Calculated properties

Task: estimate the HSE06 on r2SCAN geometries result for an O atom (bonded to 1 In, 1 Ga and 1 Zn; 3.56 Å from the defect) at an O vacancy (charge +2; the missing O was bonded to 1 Ga and 2 Zn; nearest metals Zn at 2.3 Å, Zn at 3.0 Å, Ga at 3.4 Å, Zn at 3.5 Å and Ga at 3.6 Å) in amorphous-phase InGaZnO4 (remark: such values missed their lab check; a learned potential made the glass; includes a lasting rearrangement of the glass).
Answer: C_Q(¹⁷O) 4.16 MHz

Task: estimate the DD-PBE0 on HSE06 geometries result for the Au-N pair (Au_Si–N_Si) in Si-I (charge -1, spin 1/2, about Cs symmetry, nucleus: Si with 4 Si at 2.31 to 2.36 Å, 3.83 Å from the atom with the most spin, mean of 2 alike) (remark: the isotropic part lacks core polarization).
Answer: isotropic hyperfine constant a(²⁹Si) -18.8 MHz and ²⁹Si dipolar hyperfine coupling T (A∥ = a_iso + 2T) -2.54 MHz

Q: What does ωB97X-D3(BJ) give for the protonolysis reaction WO2Cl2(g) + HI(g) → WO2ClI(g) + HCl(g)?
A: The length of the reacting W–Cl bond in the first reactant is 2.25 Å, the Mayer bond order (MBO) of the reactive W–Cl bond in the first reactant is 1.09, the q(W) (Hirshfeld, reactant 1) is 0.78 e, the length of the reacting H–I bond in the second reactant is 1.61 Å and the second-reactant Mayer bond order for the H–I bond that undergoes reaction is 0.99.

Task: estimate the transition-state theory on rev-vdW-DF2//r2SCAN+rVV10 result for the reaction O-H* + Mo(PhEt)2 → O-Mo(PhEt)(PhEt·H)* (Mo(PhEt)2 = bis(ethylbenzene)molybdenum) at a full inhibitor layer of ethanol (bound by EtOH + OH* → C2H5O* + H2O; 5.4 per nm²), less one molecule per cell, on amorphous Al2O3 with 7.2 OH per nm² (1.11 nm² cell, gas at 10 Pa) (remark: not checked against measurements; a spectator ligand has slipped on or left its metal; an unconfirmed saddle; crowded by its periodic images; one patch of a glass that a learned potential made; the product can fall back, so it assumes a further step that takes 1 s; the slab has a lower form; with estimated vibrations).
Answer: log10 of the net rate per site in s⁻¹ at 150 °C, for this reaction in the absence of competing ones -37.2, log10 of the net rate per site in s⁻¹ at 250 °C, for this reaction in the absence of competing ones -33.2 and log10 of the net rate per site in s⁻¹ at 350 °C, for this reaction in the absence of competing ones -30.5

Task: estimate the rev-vdW-DF2 result for Ta(CO)3/Al3Ta(110) (Al-terminated) (remark: this method missed its lab check).
Answer: E_f (vs. Ta(s), CH4(g), H2O(g), H2(g)) 4.50 eV

Task: estimate the ωB97M-V//ωB97X-D3(BJ) result for gaseous ReO2H (name: hydridodioxorhenium).
Answer: Re 5d contribution to the orbital occupied by the extra electron at the optimized anion geometry 67 %, Re 6s contribution to the orbital occupied by the extra electron at the optimized anion geometry 28 %, O 2p contribution to the orbital occupied by the extra electron at the optimized anion geometry 4 % and rms radius of the added electron's orbital at the anion equilibrium geometry 1.5 Å

Task: estimate the TASK result for an As vacancy near the interface of Al2O3 on cation-terminated In0.5Ga0.5As(001) (1.9 Å into the In0.5Ga0.5As from interface 2, the lower cation-terminated (001) face of In0.5Ga0.5As against Al2O3, at a site bonded to 2 Ga + 2 In) (remark: one site in one model; a metastable level in HSE06; includes a wider rearrangement of the stack; the same calculation in HSE06 missed its lab check).
Answer: +1/0 CTL relative to the In0.5Ga0.5As VBM 0.58 eV and 0/-1 CTL relative to the In0.5Ga0.5As VBM 0.57 eV

Q: What does BEEF-vdW on rescaled rev-vdW-DF2 geometries give for interstitial hydrogen just below the platinum (111) surface (the most weakly bound atom of an adsorbed layer of 14.8 H atoms/nm² (7 per cell), with the others left on the surface, most stable site up to 2.15 Å deep) (remark: the same calculation in rev-vdW-DF2 missed its lab check on pure metals)?
A: The relative energy (on-surface hydrogen taken as zero) is 0.60 eV.

Q: What does transition-state theory on r2SCAN+rVV10 give for one Kr atom in organosilicate glass (SiCOH) with one methyl group to three Si (modelled as Si30C10O55H30) (at one cell's bottleneck, centred 1.07 Å from the nearest atom of the undisturbed glass, closest contact Kr to H 2.66 Å) (remark: not checked against measurements; the glass is a bond-switching model; uncertain by an order of magnitude or more; a real film may be far more permeable)?
A: The decadic logarithm of the gas permeability coefficient in mol·m⁻¹·s⁻¹·Pa⁻¹ for that cell at infinite dilution and 25 °C is -22.7, the decadic logarithm of the gas permeability coefficient in mol·m⁻¹·s⁻¹·Pa⁻¹ for that cell at infinite dilution and 200 °C is -19.4 and the decadic logarithm of the gas permeability coefficient in mol·m⁻¹·s⁻¹·Pa⁻¹ for that cell at infinite dilution and 400 °C is -17.8.

Q: What does HSE06 (relaxed in HSE06) give for interstitial H in amorphous Ga-Zn oxide (Ga:Zn = 2:1) (32 sampled sites that can trap electrons, Fermi level at the conduction band minimum) (remark: a learned potential made the glass)?
A: The share of sites most stable in charge state +1 is 75 % and the share of sites most stable in charge state -1 is 25 %.

Q: What does r2SCAN+rVV10//rev-vdW-DF2 give for the reaction cyclo[CH(SiH3)CHCHCHCH]* → cyclo[CH(SiH2)CHCHCHCH]* + H* on Si-terminated TiSi(210) (axes b < c < a) (remark: the same calculation in rev-vdW-DF2 missed its lab check)?
A: The reaction barrier measured from the adsorbed reactant is 0.22 eV and the TS energy vs. gas-phase reactant is -1.55 eV.

Task: estimate the DFT-HSE06 result for missing O atom near the interface of amorphous Al2O3 with amorphous In3GaZn2O8 (6.8 Å into the amorphous In3GaZn2O8 from interface 1, at a site bonded to 1 Ga + 1 In + 2 Zn) (remark: one site in one model).
Answer: total spin moment in charge state +2 0.00 μ_B and d_min(Ga-Zn) across the vacancy, q = +2 3.30 Å

Q: What does PBEsol (partly with r2SCAN force constants) + T-matrix and Boltzmann transport give for Ti on Ga's site in α-Ga2O3 (space group R-3c) (charge +1, no free-carrier scattering, 1e20 defects/cm³, averaged over directions) (remark: the same calculation in r2SCAN missed its lab check on dopants that give free carriers)?
A: The LTC at 300 K with the defect modelled solely by its mass difference ΔM is 15.1 W m-1 K-1.

Q: What does ωB97X-D3(BJ) give for the protonolysis reaction Al(CH3)2Cl(g) + HCOOH(g) → Al(HCOO)(CH3)Cl(g) + CH4(g)?
A: The new Al–O bond length in the first product is 1.92 Å, the Mayer bond order (MBO) of the newly formed Al–O bond in the first product is 1.25, the Hirshfeld partial charge on the Al atom of the first product is 0.54 e, the new H–C bond length in the second product is 1.10 Å and the Mayer's bond order for the new hydrogen-carbon bond in the second-listed product is 1.00.

Q: What does HSE06 on r2SCAN+rVV10 geometries give for the antipolar Pbca phase of HfO2 with 6.25% of the cations replaced by Al, another 6.25% by Sc and 3.12% of the O atoms removed for charge compensation (stress-free, one quasi-random Hf28Al2Sc2O62 cell) (remark: not checked against measurements)?
A: The highest occupied electronic level measured from that of the polar Pca2_1 structure, with energies lined up at the anions is -0.14 eV and the anion-aligned conduction band edge, with the polar Pca21 phase's conduction band edge as zero is -0.39 eV.

Q: What does DFT-HSE06 give for the N_O defect in a-In-Ga-Zn-O with a cation ratio of In:Ga:Zn = 2:1:1 (at an O site originally bonded to Ga at 1.86 Å, Ga at 1.90 Å, In at 2.05 Å) (remark: a learned potential made the glass; not checked against measurements, and a related check on crystals missed; the RPA puts such levels lower in energy; one site in one model)?
A: The transition level ε(1+/1−) measured down from the CBM is 0.69 eV.